r²SCAN gives the oxygen interstitial in Si2 Ta1 [P6222] (most favorable site, O 2-fold coordinated to Si, μ_O referenced to H2O consumed and H2 formed) (remark: not checked against measurements) a solution energy (without zero-point energy) of 2.41 eV and a solution energy (with zero-point energy) of 2.19 eV.

r²SCAN gives an O atom (bonded to 2 In and 1 Ga at 1.84 to 2.13 Å) in non-crystalline In–Ga–Zn oxide with [In]:[Ga]:[Zn] = 3:2:1 (quenched structure 6, no defects) (remark: such values missed their lab check; a learned potential made the glass) a quadrupole coupling C_Q of ¹⁷O of 5.86 MHz and a field-gradient asymmetry η of 0.19.

rev-vdW-DF2 gives the reaction Hf(N(CH3)2)3(Cp)* → Hf(N(CH3)2)3* + (Cp)* on Si-terminated HfSi(210) (axes b < c < a) (remark: DFT didn't follow the whole path) a Hf-C distance in the transition state (breaking bond) of 2.45 Å, a magnitude of the transition state's imaginary frequency (rigid slab) of 38 cm-1, a net Bader charge on the adsorbate in the transition state of -0.16 e and a zero-point correction to the forward barrier of -0.02 eV.

r²SCAN predicts that Sb at the Σ3 (110) twist grain boundary in bcc Mo (most stable site, one solute atom per 0.84 nm²) has a shortest Sb-Mo distance from the solute of 2.74 Å, a Bader charge of the Sb solute of -0.50 e and a Voronoi volume of the Sb solute of 16.7 Å³.

binary-encounter-Bethe (BEB) theory on G0W0 levels//ωB97X-D3(BJ) predicts that gaseous Hf(SiH3)Cl3 (name: trichloro(silyl)hafnium) (remark: not checked against measurements) has a total electron-impact ionization cross section at 70 eV of 18.8 Å², a total electron-impact ionization cross section at 100 eV of 17.8 Å², a total electron-impact ionization cross section at 200 eV of 13.6 Å², a total electron-impact ionization cross section at 500 eV of 7.70 Å² and a total electron-impact ionization cross section at 1000 eV of 4.60 Å².

r²SCAN on HSE06 geometries gives a tungsten substitutional on gallium in As1 Ga1 (charge +1, spin 1, about Td symmetry, nucleus: Ga with 4 As at 2.45 to 2.49 Å, 4.04 Å from the atom with the most spin, mean of 12 alike) a net spin on the atom (in its Voronoi cell) of 0.024 electrons.

harmonic transition-state theory on r²SCAN+rVV10//rev-vdW-DF2 predicts that AlI* dissociation to Al* + I* on P-precovered (5.5 nm⁻²) Al/Co-terminated CoAl(110) (lateral cell area: 0.91 nm²) (remark: the same calculation in rev-vdW-DF2 missed its lab check on clean surfaces' barriers; the slab's lower magnetic state isn't used) has a log10 of the reaction probability per collision from the gas (300 °C) of 0.0.

r²SCAN gives a complex of an aluminum substitutional on silicon and the carbon vacancy in 4H-SiC (global-minimum configuration found for each charge state) (remark: not checked against measurements) a relaxation volume (charge +1, Fermi level at the valence band top) of 2.2 Å³, a relaxation volume (charge +1, Fermi level at the conduction band bottom) of 2.6 Å³, a slope of the formation energy with tensile biaxial strain in the (001) plane (charge +1, Fermi level at the valence band top) of -106 meV/% and a slope of the formation energy with tensile strain under uniaxial stress along [100] (charge +1, Fermi level at the valence band top) of -42 meV/%.

PBEsol on r²SCAN geometries predicts that Ti_i migration in N1 Nb2 [P-31m] (remark: not checked against measurements) has a migration barrier (within the (001) plane) of 0.63 eV, a migration barrier (in all three dimensions) of 0.69 eV and a solution energy at the highest saddle (against bulk Ti) of 6.59 eV.

PBEsol gives the band of the Si-Cl stretch of Cl bonded to Si (one mode per cell) at the reacting site after the step O-H* + SiMe3Cl → O-SiMe2Cl* + CH4 on α-cristobalite SiO2(101) with 4.9 single silanols per nm² (1.6 nm² cell) (remark: such values missed their lab check in r2SCAN+rVV10; the product may have lower forms; less sure, as it couples to atoms that were held) a harmonic wavenumber of 441 cm-1.

HSE06 gives a bismuth substitutional on silicon in β-Si3N4 (charge -2, spin 1/2, about Cs symmetry, nucleus: N with 3 Si at 1.73 to 1.77 Å, 3.06 Å from the atom with the most spin, mean of 2 alike) an isotropic ¹⁴N hyperfine coupling a of 6.26 MHz, an axial ¹⁴N hyperfine coupling b (A∥ = a + 2b) of 1.21 MHz, a quadrupole coupling eQVzz/h of ¹⁴N of -2.27 MHz, a field-gradient asymmetry η of 0.19, a net spin on the atom (in its Voronoi cell) of 0.037 electrons and a net s spin on the atom (in its PAW sphere) of 0.002 electrons.

rev-vdW-DF2 predicts that N2H4 adsorbed on Ir(111) precovered with 2.9 CH2CHCH2 per nm² (1.03 nm² cell) (remark: this method missed its lab check on clean surfaces) has an adsorption energy (negative if bound) of -1.15 eV and a change in adsorption energy from the clean surface (positive if weaker) of 0.58 eV.